Calculated properties

| compound | symmetry | method | shear modulus μ [GPa] | Young modulus [GPa] | experiment |
|---|---|---|---|---|---|
| Gd<sub>4</sub>NaS<sub>5</sub> | I4/m, #87 | r2SCAN | 49 | 122 | - |
| SrGa2Se4 | Cccm | r2SCAN+rVV10 | 22 | 56 | - |
| HgTe<sub>3</sub>Zn<sub>2</sub> | Imm2, #44 | r2SCAN+rVV10 | 21 | 54 | - |
| LaSnBi | Cmcm | PBEsol | 34 | 86 | - |
| La<sub>2</sub>MnPd<sub>9</sub> | P4/mmm, #123 | r2SCAN | 41 | 110 | - |
| AlCo<sub>2</sub>Ru | Fm-3m, #225 | r2SCAN | 102 | 262 | - |
| CoGeMn<sub>2</sub> | Imm2, #44 | r2SCAN | 44 | 117 | - |
| chromium aluminium carbide MAX phase | - | r2SCAN | 134 | 317 | shear modulus = 116 GPa (sample of density 5.1 g/cm3), Young's modulus = 282 GPa (211 MAX phase) |
| Ni<sub>2</sub>PdSi<sub>4</sub> | C2/m, #12 | r2SCAN | 74 | 193 | - |
| CuGe<sub>4</sub>Mn<sub>3</sub>Nd<sub>2</sub> | P-4m2, #115 | r2SCAN | 57 | 140 | - |
| CaNi<sub>5</sub> | P6/mmm, #191 | r2SCAN+rVV10 | 74 | 190 | - |
| ZrMo2Al4 | I4/mmm | r2SCAN | 90 | 226 | - |
| Ga<sub>2</sub>SeSi | I-42d, #122 | r2SCAN+rVV10 | 38 | 96 | - |
| IrMn<sub>3</sub>Zr<sub>2</sub> | R-3m, #166 | r2SCAN | 90 | 219 | - |
| BaN<sub>8</sub>Si<sub>6</sub> | Imm2, #44 | r2SCAN | 115 | 282 | - |
| Dy<sub>4</sub>Hg<sub>5</sub>Zn<sub>2</sub> | P2/m, #10 | r2SCAN+rVV10 | 28 | 74 | - |